Calculated properties

ordered Mg₀.₆Zn₀.₃Hg₀.₁S₀.₂Te₀.₈ (Cm), biaxially strained by -2% in the (100) plane by PET-MAD-S 1.6+D3(BJ) (machine-learned potential) => energy relative to the unstrained cell 5.931 meV/atom, mean in-plane stress, positive in tension -1.644 GPa
Zn₆STe₅ (P3m1), biaxially strained by +1.5% in the (101̄0) plane by PET-OMat-S (machine-learned potential) => energy relative to the unstrained cell 3.218 meV/atom, mean in-plane stress, positive in tension 1.232 GPa
dibismuth triselenide (P31c), biaxially strained by -1% in the (101̄0) plane by r²SCAN => energy relative to the unstrained cell 0.914 meV/atom, mean in-plane stress, positive in tension -0.460 GPa
zinc-blende CdSe (F-43m), +2.25% uniaxial strain along [111], other dimensions held by PET-OMAD-S (machine-learned potential) => energy relative to the unstrained cell 3.539 meV/atom, uniaxial stress, positive in tension 1.775 GPa